DFT results

HSE06 on r2SCAN geometries gives an H atom (neighbours In at 1.88 Å (which has 4 O), In at 2.19 Å (5 O); nearest O at 2.73 and 2.89 Å) at an O vacancy holding one H (charge +1; as H on metal; the missing O was bonded to 4 In; nearest metals In at 2.0 Å, In at 2.3 Å, In at 2.5 Å, In at 2.7 Å and In at 3.6 Å) in amorphous In-Ga-Zn oxide (In:Ga:Zn = 2:1:1) (remark: such values missed their lab check, which had only other elements; a learned potential made the glass) a ²H QCC (C_Q) of 0.043 MHz and an asymmetry parameter of the nuclear quadrupole interaction of 0.38.
LAK on r2SCAN geometries predicts that an H atom (neighbours Zn at 1.62 Å (which has 3 O), Zn at 1.73 Å (3 O); nearest O at 2.53 and 2.77 Å) at interstitial H (charge -1; as H on metal; nearest metals Zn at 1.6 Å, Zn at 1.7 Å, Zn at 3.2 Å, Zn at 3.2 Å and Zn at 3.2 Å) in amorphous Ga-Zn oxide (Ga:Zn = 1:5) (remark: such values missed their lab check, which had only other elements; a learned potential made the glass; usually not the lowest form at this charge) has a ²H QCC (C_Q) of 0.053 MHz and an asymmetry parameter of the nuclear quadrupole interaction of 0.80.
r2SCAN meta-GGA gives an H atom (neighbours Ga at 1.59 Å (which has 3 O), Zn at 2.13 Å (4 O), In at 2.21 Å (5 O); nearest O at 2.62 and 2.69 Å) at an O vacancy holding one H (charge -1; as H on metal; the missing O was bonded to 2 In, 1 Ga and 1 Zn; nearest metals Ga at 1.8 Å, Zn at 1.9 Å, In at 2.3 Å, In at 3.5 Å and In at 3.6 Å) in InGaZnO4 quenched into the amorphous state at 270 K ps⁻¹ (remark: such values missed their lab check, which had only other elements; a learned potential made the glass; metals trap two of the electrons, and in HSE06 such forms are almost never as stable as charge +1; includes a lasting rearrangement of the glass) a ²H QCC (C_Q) of 0.069 MHz and an asymmetry parameter of the nuclear quadrupole interaction of 0.23.
LAK on r2SCAN geometries gives an H atom (of a hydroxyl; nearest O at 1.006 and 1.70 Å; its O has Ga at 1.97 Å (which has 4 O), In at 2.32 Å (4 O), In at 2.41 Å (6 O)) at interstitial H (charge -1; as a hydroxyl; nearest metals Ga at 2.4 Å, In at 2.4 Å, Ga at 2.4 Å, In at 2.7 Å and Ga at 2.7 Å) in indium gallium oxide (amorphous, 2 In per 1 Ga) (remark: such values missed their lab check, which had only other elements; a learned potential made the glass; the structure isn't a minimum in HSE06; metals trap two of the electrons, and in HSE06 such forms are almost never as stable as charge +1) a ²H QCC (C_Q) of 0.177 MHz and an asymmetry parameter of the nuclear quadrupole interaction of 0.08.